Computed values

r2SCAN predicts that tetragonal SSb$_{2}$Sc$_{2}$SrZr$_{2}$ (I4/mmm, No. 139) has a density of 5.47 g/cm³, an energy above competing phases of 39 meV/atom, a cohesive energy of 4.87 eV/atom and a states at Fermi level of 0.69 per eV per atom.
r²SCAN+rVV10 predicts that monoclinic HgLi$_{2}$Se$_{4}$Si (P2$_{1}$, No. 4) has a bulk modulus of 36 GPa.
r2SCAN gives MnAl6 (Cmcm) a largest atomic moment of 1.63 μB, a magnetisation of 0.00 T and a size of the spin polarisation at Fermi level of 0.00 %.
r2SCAN predicts that Zr3TiWMnGe3 (Immm) has a formation energy of -0.67 eV per atom.
r2SCAN predicts that Ba5Ta6O18 (P4/mmm) has a volume of 13.8 Å³ per atom.
r2SCAN gives monoclinic OV$_{3}$ (C2/m, No. 12) (no spin) a volume of 11.1 Å³ per atom.
r²SCAN+D4 predicts that trigonal Cl$_{2}$GeSi$_{4}$(0001) (P$\bar{3}$m1, No. 164) has a surface energy of 0.08 J/m².
HSE06 predicts that trigonal GaGeO$_{3}$ (P$\bar{3}$1m, No. 162) has a calculated least direct gap of 4.03 eV and a calculated band gap with spin-orbit coupling of 3.93 eV.